Simulation summary

Task: estimate the optB86b-vdW result for HfTaPd10 (space group C2/m).
Answer: DOS near E_F (about ±0.4 eV) 0.529 states/eV per atom

Q: What does MN12-L give for β-Ga2O3 (space group C2/m, no. 12)?
A: The calculated band-gap energy is 3.07 eV.
Experiment gives Ga2O3 (C2/m) a band gap of 4.9 eV (monoclinic).

Task: estimate the DFT-PBEsol result for phi-AgIn2 (space group I4/mcm, no. 140) (under biaxial strain of -4.5% in the (110) plane, other dimensions fixed).
Answer: lowest zone-center optical phonon frequency (negative if imaginary) 56.21 cm-1

Task: estimate the rVV10 result for HfSnS2Te2 (space group P3m1, no. 156).
Answer: lowest zone-center optical phonon frequency (negative if imaginary) 22.33 cm-1

Q: What does DFT-PBEsol give for lanthanum bismuth aluminum oxide (LaBiAl2O6) (space group Imm2, no. 44)?
A: The formation energy per atom is -2.78 eV atom⁻¹.

Q: What does DFT-PBEsol give for the Mn-Pt compound MnPt4 (space group I4/m, no. 87) (remark: not the ground state)?
A: The net spin moment is 0.83 μB/atom.

Q: What does r2SCAN+rVV10 give for LaNiAl4Ge2 (space group R-3m) (+1% biaxial strain in the (0001) plane)?
A: The volume is 19.6 Å³ per atom.

Q: What does MACE-MPA-0 (machine-learned potential) give for V10NiPt (space group P-1) (remark: doubtful: the cell and its end members may not have kept one structure)?
A: The ΔH_mix relative to V5Pt (C2/m) and V5Ni (C2/m) is -4.128 meV atom⁻¹.

Q: What does DFT-r2SCAN give for gallium scandium nitride (Ga5Sc3N8) (space group P3m1, no. 156) (remark: without LO-TO splitting)?
A: The ω_max(Γ) is 735 cm-1.

Q: What does DFT-PBEsol give for the Ca-Ru-Ni-Ga compound CaRuNiGa2 (space group I-4m2, no. 119)?
A: The elastic constant C33 is 141.4 GPa, the elastic constant C44 is 37.82 GPa, the Drude ħω_p (rms average over x, y and z) is 2.680 eV, the intraband plasma energy for polarisation parallel to the basal plane is 3.198 eV, the (ρλ)_avg over directions is 30.20 10⁻¹⁶ Ω m² and the basal-plane resistivity scaling figure of merit (ρ_0λ) is 21.72 10⁻¹⁶ Ω m².

Task: estimate the DFT-r2SCAN result for SrLaAsS (space group R3m, no. 160) (remark: without LO-TO splitting).
Answer: ω_max(Γ) 209 cm-1

Task: estimate the DFT-PBEsol result for indium bismuth oxide (InBiO2) (space group R-3m, no. 166) (remark: without LO-TO splitting).
Answer: ω_max(Γ) 509 cm-1

Task: estimate the TASK result for lutetium indium niobium oxide (LuInNb2O8) (space group Cm, no. 8).
Answer: hole conductivity effective mass (directional harmonic mean) 3.166 mₑ

Task: estimate the MACE-MPA-0 (machine-learned potential) result for α-V2O5 (space group Pmmn) (+1.5% shear strain between [010] and [100]) (remark: doubtful: it relaxed to a cell whose proportions differ from the given one's by over 8%).
Answer: E(ε) − E(0) 0.388 meV atom⁻¹ and shear stress τ 0.577 GPa

Q: What does TPSS give for SrFe2O6 (space group P-31m) (remark: not the ground state)?
A: The net spin moment is 0.67 μB/atom.

Q: What does DFT-r2SCAN give for molybdenum indium oxide (MoInO4) (space group I41md, no. 109)?
A: The volume is 12.0 Å³ per atom.

Q: What does PET-OMAD-S (machine-learned potential) give for In2GaBSb2As2 (space group Pmm2, no. 25)?
A: The Debye temperature from elastic constants is 241.6 K.

Q: What does OFR2 give for Nb2Si3C5 (space group R3m, no. 160)?
A: The DOS near E_F (about ±0.2 eV) is 0.414 states/eV per atom.

Task: estimate the rev-vdW-DF2 result for MgGa2Te3Se (space group P1).
Answer: calculated band-gap energy 1.49 eV

Task: estimate the optB86b-vdW result for mercury tin bismuth arsenide (HgSnBiAs) (space group I212121, no. 24).
Answer: DOS near E_F (about ±0.4 eV) 0.240 states/eV per atom

Q: What does r2SCAN+SOC give for PdGeTe (space group Pmn21, no. 31)?
A: The volume is 21.8 Å³ per atom.

Task: estimate the DFT-PBEsol result for Zn3STe2 (space group Cmc21, no. 36).
Answer: polycrystalline shear wave velocity 2.222 km s⁻¹ and Debye temperature from elastic constants 253.9 K

Q: What does DFT-r2SCAN give for indium tin antimonide (InSnSb) (space group F-43m, no. 216) (keeping the InSnBi lattice)?
A: The DOS near E_F (about ±0.2 eV) is 0.403 states/eV per atom and the mean Fermi speed is 6.241 10⁵ m/s.

Task: estimate the PET-MAD-S 1.6 (machine-learned potential) result for Cd3ZnSe3Te (space group P3m1, no. 156).
Answer: lowest zone-center optical phonon frequency (negative if imaginary) 25.46 cm-1, direction-averaged lattice contribution to the thermal conductivity at 300 K 6.012 W m-1 K-1, lattice thermal conductivity perpendicular to the c axis at 300 K 6.447 W m-1 K-1, lattice thermal conductivity in the c direction at 300 K 5.143 W m-1 K-1 and mean κ_lat of the monoisotopic crystal at T = 300 K 6.136 W m-1 K-1

Task: estimate the rVV10 result for HgSbO2F (space group P21/m, no. 11).
Answer: formation energy per atom -1.27 eV atom⁻¹

Task: estimate the DFT-r2SCAN result for TlHPbF6 (space group P1) (remark: doubtful).
Answer: hole conductivity effective mass (directional harmonic mean) 3.101 mₑ

Q: What does DFT-PBEsol give for gallium aluminum nitride (GaAl3N4) (space group R-3m, no. 166) (-2% (0001) biaxial strain)?
A: The volume is 8.3 Å³ per atom.

Q: What does r2SCAN-L give for the Ca-Pt-Au compound Ca2PtAu3 (space group R-3m, no. 166)?
A: The volume is 20.9 Å³ per atom.

Task: estimate the DFT-PBEsol result for CsNaCdSnS4 (space group I-4, no. 82).
Answer: Debye temperature from elastic constants 191.2 K

Q: What does MACE-MPA-0 (machine-learned potential) give for the Rh-Ni-Al compound RhNiAl2 (space group Cm, no. 8)?
A: The lowest zone-center optical phonon frequency (negative if imaginary) is 127.5 cm-1.

Task: estimate the SevenNet-0 (machine-learned potential) result for scandium cadmium bismuth oxide (ScCd2BiO6) (space group R3, no. 146).
Answer: lowest zone-center optical phonon frequency (negative if imaginary) 77.53 cm-1

Q: What does r2SCAN+rVV10 give for LaCu2GeSi (space group I4mm, no. 107)?
A: The volume is 17.4 Å³ per atom.